Computed values

amorphous InGaZnO4 of low density (4.75 g/cm³), In atom (neighbours O at 2.04, 2.16, 2.16 and 2.24 Å; H at 1.82 Å; nearest metal In at 3.04 Å; 1.66 Å from the defect) at an O vacancy holding one H (charge +1; as H on metal; the missing O was bonded to 2 In and 1 Zn; nearest metals In at 1.7 Å, In at 2.4 Å, Ga at 3.1 Å, Zn at 3.3 Å and In at 3.6 Å); LAK ΔSCF on r2SCAN geometries (remark: not checked against measurements; a learned potential made the glass; without the cell's charged background, about 0.2 eV higher per unit of positive charge); In 3d binding energy relative to the average for indium in the defect-free film: 0.17 eV
clean Mo(110) surface, surface Mo atom (bonded to 10 Mo, and to Si and Cl of the adsorbate; 0.1 Å above the adsorbate-free surface's top heavy atom; one of 3 alike) beside reacted SiHCl3 (split into SiH (on Mo) and 3 × Cl (on Mo)), surface coverage 0.89 nm⁻²; r2SCAN on r2SCAN+rVV10 geometries (remark: other products may be lower); Bader charge on Mo in the ground state: 0.14 e; Bader charge on core-ionised Mo, counting the hole's positive charge: -0.33 e; range (max − min) of Mo 3d5/2 shifts over like atoms in the initial-state approximation: 0.14 eV
amorphous SiO2 with 4.1 OH per 100 Å² of surface, reaction [C4H10O3P]* + Ru(dmbd)(CO)3 → [C4H10O3P]Ru(dmbd)(CO)2* + CO (Ru(dmbd)(CO)3 = tricarbonyl(2,3-dimethylbutadiene)ruthenium) at a full inhibitor layer of butylphosphonic acid (bound by BuPO3H2 + OH* → PC4H10O3* + H2O; 3.4 per nm²), slab cell with a surface area of 1.45 nm²; r2SCAN+rVV10 (remark: not checked against measurements; one patch of a glass that a learned potential made; the slab has a lower form); reaction energy before product desorption, relative to the separated reactants: 0.66 eV; reaction energy between isolated reactants and isolated products: 0.82 eV
Ru [P63/mmc, no. 194], freestanding 1.07 nm thick membrane with (0001) surface orientation, made, thickness of 5 atomic planes; DFT-r2SCAN; g(E_F), electronic density of states per atom at the Fermi level: 1.13 states/(eV atom)
H2 adsorbed on the hydroxylated (-111) surface of monoclinic HfO2 carrying 2.3 terminal OH, 2.3 bridging OH and 2.3 H2O per nm², associative (non-dissociative) adsorption at 0.76 nm⁻²; HSE06-D3//r2SCAN+rVV10 (remark: not checked against measurements); E_slab+ads − E_slab − E_ads,free: -0.15 eV
Ga2O3 in the amorphous state, Ga atom (bonded to 4 O at 1.80 to 1.90 Å), defect-free, melt-quenched sample 1; HSE06 on r2SCAN geometries (remark: such values missed their lab check; a learned potential made the glass; the sign means little, as η is near 1); quadrupole interaction constant C_Q of the ⁷¹Ga nucleus: 21.2 MHz